Calculated properties

* Fe₂Ni (Fd3̄m): PBEsol mean atomic volume 11 Å³/atom
* Sr₂Cu₃Sn (R3̄m): r2SCAN mean atomic volume 22 Å³/atom
* YSc2In3S6 (C2/m): PBEsol calculated lowest direct band-gap energy E_dir 0.978 eV
* LaYGaSn (Amm2), on the lattice of LaYGaAl: PBEsol electron-phonon coupling constant λ 0.409, electron mean free path at 300 K 3.160 nm
* ZrNbCN (Pmma): AM05 calculated energy gap 0.0 eV
* ordered Cd₀.₄Hg₀.₆Te (I4̄m2): PBEsol mean atomic volume 34 Å³/atom
* Hf4GaPb (I422): PBEsol formation enthalpy -0.2 eV atom⁻¹
* VMoP₂ (Pmm2), 1 + 1 superlattice: PET-MAD-S 1.6 (machine-learned potential) mean atomic volume 14 Å³/atom